the reaction CH2NH* → CH2N* + H* on C54-TiSi2(131) was studied in non-spin-polarized r2SCAN+rVV10//rev-vdW-DF2 (remark: the same calculation in rev-vdW-DF2 missed its lab check; these minima needn't be the lowest), where its Ea (forward, from the last local minimum before the TS) equals 1.243 eV and its reverse barrier height measured from the first local minimum past the saddle point equals 0.532 eV.

Within non-spin-polarized r2SCAN+rVV10//rev-vdW-DF2, the reaction Ti(CH3CH(CH3)OH)(NH)* → Ti(NH)* + CH3CH(CH3)OH* on TiN(100) (remark: the same calculation in rev-vdW-DF2 missed its lab check; these minima needn't be the lowest) is found to have an Ea (forward, from the last local minimum before the TS) of 0.822 eV and a reverse barrier height measured from the first local minimum past the saddle point of 0.258 eV.

Within non-spin-polarized r2SCAN+rVV10//rev-vdW-DF2, the reaction cyclo[CCHCH2CHCHCHCHCH]* → cyclo[CCCH2CHCHCHCHCH]* + H* on θ-CuAl2(101) (remark: the same calculation in rev-vdW-DF2 missed its lab check; these minima needn't be the lowest) is found to have an Ea (forward, from the last local minimum before the TS) of 1.121 eV and a reverse barrier height measured from the first local minimum past the saddle point of 0.567 eV.